First-principles data

When the (110) surface of Cu2BeSiTe4 in I-4 is calculated with r²SCAN (remark: may be polar), the surface energy is 0.5 J m-2.

When the cobalt gallium germanide Co3Ga2Ge in Cmmm, orthorhombic (no spin) is calculated with r²SCAN, the mass density is 9.27 g/cc, the crystal binding energy relative to isolated atoms is 4.00 eV/atom and the D(EF) is 0.85 per eV per atom.

When SrCo2Ge2 in I4/mmm is calculated with r²SCAN, the calculated E_gap is 0.0 eV.

We ran r²SCAN+rVV10 on GdSiB in P-6m2 and found that its modulus of rigidity (G) is 117 GPa and its Young's modulus is 271 GPa.

When a Ga atom occupying an Y lattice site in yttrium molybdenum oxide Y2Mo4O15 in P21/c, monoclinic is calculated with the study of a defect (r²SCAN, against HSE06's band edges, with one trapped carrier's self-interaction removed), the formation energy of the defect with the Fermi level at mid-gap, under growth conditions that favour it is 1.39 eV.

We ran r²SCAN on a neutral missing N atom in Zr6ON2 in Pnnm, orthorhombic and found that its change in total supercell magnetisation on introducing a vacancy is 0.00 Bohr magnetons.

When ZrMo3B2C2 in Amm2 is calculated with r²SCAN, the magnetic moment per atom is 0.0 μB/atom.

We ran an optimally tuned hybrid (PBE-based) on Ga2Si2O7 in C2/c and found that its tuned short-range Hartree–Fock exchange fraction is 34.2 % and its WF spread Ω for the orbital used to tune the hybrid is 0.87 Å².

When δ-Pd2Al3 in P-3m1 is calculated with r²SCAN, the magnetic moment per atom is 0.0 μB/atom.

We ran r²SCAN on Sc24Ge8N16F in P-6m2, hexagonal (no spin) and found that its mass density is 4.65 g/cc, its crystal binding energy relative to isolated atoms is 5.90 eV/atom and its D(EF) is 0.21 per eV per atom.

We ran r²SCAN on the Ta-Nb-V compound TaNbV in Fmm2, orthorhombic and found that its atomic volume is 17 Å^3/atom.

We ran r²SCAN+rVV10 on MnMo2S4 in C2/m and found that its mass density is 5.28 g/cc, its decomposition energy (negative if stable) is 24 meV atom⁻¹ and its crystal binding energy relative to isolated atoms is 4.88 eV/atom.

We ran r²SCAN+rVV10 on Y5SiTe4 in C2/m, monoclinic and found that its magnetic moment per atom is 0.0 μB/atom.

We ran r²SCAN on the (001) surface of NbGeAs in P4/nmm, tetragonal and found that its surface energy is 1.0 J m-2.

When the barium cadmium phosphide BaCd2P2 in P-3m1, trigonal is calculated with r²SCAN, the magnetic moment per atom is 0.0 μB/atom.

When the (10-1) surface of In2ThSe3 in P21/m is calculated with r²SCAN+rVV10, the surface energy is 0.2 J m-2.

When KGeIO6 in P312, trigonal is calculated with HSE, the calculated Eg^dir is 4.84 eV.

When the Ta-W-Be compound Ta2WBe2 in P4/mbm, tetragonal is calculated with r²SCAN, the magnetic moment per atom is 0.0 μB/atom.

When the (10-12) surface of ScHf in P-6m2 is calculated with r²SCAN, the surface energy is 1.7 J m-2.

When the magnesium vanadium oxide Mg4VO5 in R-3m, rhombohedral is calculated with r²SCAN+rVV10, the mass density is 4.06 g/cc, the decomposition energy (negative if stable) is 7 meV atom⁻¹ and the crystal binding energy relative to isolated atoms is 5.52 eV/atom.

We ran r²SCAN on the (110) surface of Ga2AsSe in P4/mmm, tetragonal and found that its adsorption energy of intact H2O (r²SCAN) is -0.30 eV.

We ran HSE on silver zinc pyrophosphate in P42/mnm, tetragonal and found that its calculated Eg^dir is 4.04 eV.

We ran r²SCAN+rVV10 on Sr2SiS4 in P21/m, monoclinic and found that its elongation of the equilibrium crystal shape is 1.176, its ECS flatness is 1.07, its percentage of total facet area from the dominant form in the equilibrium morphology is 42 %, its average surface energy of the equilibrium crystal shape is 0.48 J m-2, its 5 nm particle formation energy is -1.741 eV/atom and its ECS sphericity is 0.87.

We ran r²SCAN on BaLiBS3 in P21/c, monoclinic (anion: S) and found that its hydrolysis reaction energy ΔE for H2S generation is -1.04 eV per H₂O.